## free pair of neutral vanadium and xenon atoms, lowest electronic state found, head-on collision, vs. center-of-mass energy
scalar-relativistic r2SCAN results
remark: not checked against measurements; r2SCAN's free V atom has a configuration that isn't the lowest in CCSD(T)
distance of closest approach r0 at E = 1 eV: 2.318 angstrom
distance of closest approach r0 at E = 3 eV: 2.067 angstrom
distance of closest approach r0 at E = 10 eV: 1.764 angstrom
distance of closest approach r0 at E = 30 eV: 1.469 angstrom
distance of closest approach r0 at E = 100 eV: 1.148 angstrom

## Nb(CH₃)₂* + H* -> Nb(CH₃)* + CH₄* step on the Si-terminated NbSi₂(101̄2) slab
harmonic transition-state theory on rev-vdW-DF2 results
remark: this method missed its lab check on barriers; a bond is so stretched that an adsorbate may be little more than its pieces; the surface itself rearranges; the saddle is only one stage's, and another may be higher; the path may not begin at the reactant's pose; DFT didn't follow the whole path
200 °C forward rate constant per site at unit coverages, log10(k/s⁻¹): 4.2
300 °C forward rate constant per site at unit coverages, log10(k/s⁻¹): 5.8
400 °C forward rate constant per site at unit coverages, log10(k/s⁻¹): 6.9

## reaction MoH2Cp2* + H* → MoHCp2* + H2* on Mo(110) precovered with 4.6 H per nm², cell cross-section 1.75 nm^2
RPBE//rev-vdW-DF2 results
remark: only an estimate, as no saddle converged
barrier height from the separately adsorbed reactants: 2.32 eV

## Cu self-diffusion along the coincidence interface of Cu(111) with O-terminated α-quartz SiO2(0001), matched at 4:1 surface cells, rotated by 0°, SiO2 strained by 2.8% and 2.8%
RPBE results
remark: the same calculation in r2SCAN missed its lab check; an idealized interface; may depend on the cell's width
diffusion activation energy along [1̄01], including any defect formation: 0.98 eV
diffusion activation energy along [12̄1], including any defect formation: 0.98 eV
minimum activation energy over directions, referenced to bulk diffusion: -0.72 eV

## adsorbed PF₃ on the (111) surface of rhodium, cell cross-section 1.01 nm^2
RPBE//rev-vdW-DF2 results
mean adsorption energy (per adsorbate, negative for favorable adsorption) at a surface density of 1.0 nm⁻²: -1.20 eV
mean adsorption energy (per adsorbate, negative for favorable adsorption) at a surface density of 2.0 nm⁻²: -1.19 eV
mean adsorption energy (per adsorbate, negative for favorable adsorption) at a surface density of 3.0 nm⁻²: -1.19 eV
mean adsorption energy (per adsorbate, negative for favorable adsorption) at a surface density of 4.0 nm⁻²: -1.19 eV
mean adsorption energy (per adsorbate, negative for favorable adsorption) at a surface density of 5.0 nm⁻²: -0.84 eV
mean adsorption energy (per adsorbate, negative for favorable adsorption) at a surface density of 6.0 nm⁻²: -0.45 eV

## low-density amorphous InGaZnO₄ (4.75 g/cm³), In atom (neighbours O at 2.08, 2.11, 2.27 and 2.39 Å; nearest metal Ga at 3.07 Å; 2.01 Å from the defect) with the most spin in its sphere at an O vacancy (charge +1; the missing O was bonded to 3 In and 1 Ga; nearest metals In at 2.0 Å, In at 2.3 Å, In at 2.5 Å, Ga at 2.7 Å and Zn at 3.5 Å)
HSE06 on r2SCAN geometries results
remark: a learned potential made the glass; this form is never the stable one in HSE06
l = 0 component of the spin population in the atom's PAW augmentation sphere: 0.139 electrons
atomic p spin population (PAW sphere): 0.070 electrons
d component of the site-projected spin magnetisation (PAW sphere): 0.007 electrons

## B2 ScCd, cell and coordinates from the r²SCAN meta-GGA
r2SCAN results
average carrier speed at the Fermi level: 4.67 ×10⁵ m/s

## TiN (No. 225), Ru replacing Ti at the metal-centered coherent twin boundary (cations on the twin plane), (111),
r2SCAN results
remark: not checked against measurements
segregation energy at the site closest to the fault plane (negative = bound): -0.203 eV
change in fault energy per 1% of sites, estimated for a dilute random solid solution: -5.4 mJ/m²

## grain boundary diffusion of Cr along the Σ5 (310)[001] symmetric tilt grain boundary in fcc Au
RPBE results
remark: the same calculation in r2SCAN missed its lab check; may depend on the cell's width
diffusion activation energy along [001], including any defect formation: 0.72 eV

## Br₂ + GaCl₂(AsH₂)(H₂O) reaction yielding AsH₂Br + GaBrCl₂(H₂O) in water, non-ionized species at 1 mol·L⁻¹ in pure water, solvent not modeled explicitly
DLPNO-CCSD(T)/CBS//B3LYP-D4 plus ωB97M-V/SMD solvation results
remark: checked against only a few measurements
ΔrG(25 °C): -200.1 kJ/mol

## amorphous mixed oxide of indium, gallium and zinc in the atomic proportions 2:1:1, O atom (bonded to 2 In and 1 Ga; 2.87 Å from the defect) at an O vacancy (charge +2; the missing O was bonded to 3 In and 1 Zn; nearest metals In at 2.2 Å, In at 2.6 Å, Zn at 2.7 Å, In at 2.7 Å and In at 3.3 Å)
HSE06 on r2SCAN geometries results
remark: such values missed their lab check; a learned potential made the glass; includes a lasting rearrangement of the glass
¹⁷O NMR quadrupolar coupling parameter C_Q: 3.69 MHz

## anatase TiO₂ co-doped with 1 Y on Ti and 1 Cl on O sites per 16 formula units, most favorable arrangement found, cell and ions relaxed, space group Pm, axes referred to ideal anatase, a ≤ b
PBEsol results
remark: the same calculation in r2SCAN+rVV10 missed its lab check; the cell is polar, so this may be a frozen ferroelectric's response
soft TO mode frequency for E ∥ a: 258 cm-1
polar soft-mode frequency ωSM along b: 51 cm-1
wavenumber of the soft transverse optical phonon polarised along c: 258 cm-1
soft-mode share of the a-axis lattice permittivity: 0.23
soft-mode share of the b-axis lattice permittivity: 0.29
soft-mode fraction of the ionic dielectric constant along c: 0.12

## bare monoclinic HfO2(001), etch step (*Cl)3(*O)(*OH)HfCl → the surface without it + HfCl4(g) (HfCl4 leaving; once the site has reacted with 4 HCl), 1.06 nm² cell
HSE06-D3(BJ)//r2SCAN+rVV10 results
remark: not checked against measurements; it's only for a move to another site; the surface is metastable, as it has a lower form
energy change of the surface reaction up to the adsorbed products, without desorption: -1.00 eV

## amorphous mixed oxide of indium, gallium and zinc in the atomic proportions 1:1:4, O atom (of a hydroxyl; neighbours Zn at 2.20 Å (which has 6 O), In at 2.22 Å (5 O), Zn at 2.30 Å (4 O), In at 2.53 Å (5 O); H at 0.984 Å; 0.98 Å from the defect) at interstitial H (charge -1; as a hydroxyl; nearest metals Zn at 2.2 Å, Zn at 2.7 Å, In at 2.7 Å, Zn at 2.7 Å and Zn at 2.8 Å)
LAK on r2SCAN geometries results
remark: such values missed their lab check; a learned potential made the glass; it may ionize in a larger cell; metals trap two of the electrons, and in HSE06 such forms are almost never as stable as charge +1
¹⁷O NMR quadrupolar coupling parameter C_Q: -4.94 MHz
EFG asymmetry parameter η: 0.35

## reaction Mo(cyclo[CCHCHCHCHCH])(C6H6)* → Mo(C6H6)* + cyclo[CCHCHCHCHCH]* on Si-terminated tetragonal MoSi2(112)
r2SCAN+rVV10//rev-vdW-DF2 results
remark: this method puts whole depositions too far uphill
ΔE of reaction with adsorbates at infinite separation: -1.63 eV

## gaseous IrHBr2
ωB97M(2)//PBE0-D3(BJ) results
triplet → BS singlet spin-state energy ΔE: 18.4 kJ/mol

## gas-phase bond fission of COCl₂ yielding CCl₂ + O
CCSD(T)//ωB97X-D3(BJ) results
remark: not checked against measurements
0 K bond dissociation energy: 7.09 eV

## amorphous mixed oxide of indium, gallium and zinc in the atomic proportions 3:1:2, O atom (bonded to 3 In, 1 Ga and 1 Zn; to 2 In and 1 Ga without the defect; 3.64 Å from the defect) at interstitial H (charge -1; as H on metal; nearest metals Ga at 1.7 Å, In at 1.9 Å, Zn at 2.2 Å, Ga at 3.0 Å and In at 3.4 Å)
r2SCAN results
remark: not checked against measurements; a learned potential made the glass; the structure isn't a minimum in HSE06; usually not the lowest form at this charge; without the cell's charged background, about 0.2 eV higher per unit of positive charge; with the core hole its sign may differ
initial-state contribution to the O 1s binding energy shift from the average over O atoms in the defect-free film: 0.44 eV
initial-state oxygen 1s core-electron binding energy minus that of the same atom without the defect: -0.19 eV

## SiGe (No. 216), recoil event initiated on the silicon sublattice, coordination 4 Ge, 144-atom box, 0 K, recoil angle ≈3° to [100] and 53° to a PKA-to-neighbor bond vector, impact parameter b = 1.8 Å for Ge 4.2 Å ahead
r2SCAN molecular dynamics results
remark: not checked against measurements; from the kinematics of one head-on collision with a free atom
kinematic threshold energy Eth of incident H ions for any lasting lattice damage: 135 eV
kinematic threshold energy Eth of incident He ions for any lasting lattice damage: 41.2 eV
kinematic threshold energy Eth of incident B ions for any lasting lattice damage: 22.4 eV
kinematic threshold energy Eth of incident F ions for any lasting lattice damage: 18.7 eV
kinematic threshold energy Eth of incident Ar ions for any lasting lattice damage: 18.6 eV
kinematic threshold energy Eth of incident As ions for any lasting lattice damage: 22.7 eV

## Ba2Cu3P4 (Ibam), r2SCAN structure, axes c < a < b
r2SCAN results
a-axis ρ₀λ figure of merit in the constant-mean-free-path approximation: 23.6 ×10⁻¹⁶ Ω m²
b-axis ρ₀λ figure of merit in the constant-mean-free-path approximation: 39.2 ×10⁻¹⁶ Ω m²
ρ₀λ product along c (constant mean free path approximation): 29.1 ×10⁻¹⁶ Ω m²
constant-mean-free-path ρλ (harmonic mean over the three principal axes): 29.4 ×10⁻¹⁶ Ω m²

## single O atom adsorbed on Pt(111)
RPBE results
remark: not checked against measurements
adsorption energy referenced to the isolated gas-phase atom (negative if bound): -3.792 eV

## an isolated pair of neutral Na and Ni atoms, lowest electronic state found, relative to the separate atoms
scalar-relativistic LDA results
remark: not checked against measurements
E_int at R = 1.6 Å: 1.470 eV
E_int at R = 1.8 Å: -0.243 eV
E_int at R = 2 Å: -1.315 eV
E_int at R = 2.2 Å: -1.807 eV

## cyclo[C(CH2CH3)(SiI2)CHCHCHCH] adsorbed on Si-terminated CoSi2(111)
rev-vdW-DF2 results
remark: some starts fell apart, so it may be short-lived
shortest Si–Co bond length between adsorbate and surface: 2.24 angstrom
shortest bond between an Si atom of the adsorbate and an Si atom of the surface: 2.83 angstrom
shortest I–Si bond length between adsorbate and surface: 2.87 angstrom
shortest C–Co bond length between adsorbate and surface: 2.15 angstrom
shortest C–Si bond length between adsorbate and surface: 1.93 angstrom
maximum C-C bond length within the adsorbate: 1.55 angstrom

## the aqueous reaction Cl2 + GeH2(GeH3)2 → GeH2Cl(GeH3) + GeH3Cl, undissociated molecules at 1 mol/L in pure water, no explicit solvent
DLPNO-CCSD(T)/CBS//B3LYP-D4 plus ωB97M-V/SMD solvation results
remark: checked against only a few measurements
ΔrG(25 °C): -297.4 kJ/mol